Compound & System & Functional & Remark & Result \\
\hline
SiH$_4$ adsorbed on θ-TaN(0001) terminated by a complete layer of NH at the sites of the next N & not dissociated, surface concentration 1.12E14 cm-2 & r2SCAN+rVV10 & an idealized termination & minimum non-bonding separation of adsorbate Si from surface H 2.95 Å; largest adsorption-induced change in Si-H bond length 0.002 Å \\
Si$_2$H$_6$ adsorbed on α-cristobalite SiO$_2$(101) with 4.9 Si-CH$_3$ per nm² & not dissociated, surface concentration 0.61E14 cm-2 & r2SCAN+rVV10 & - & minimum non-bonding separation of adsorbate Si from surface H 2.98 Å; largest Δd(Si-Si) on adsorption 0.004 Å; largest adsorption-induced change in Si-H bond length 0.002 Å \\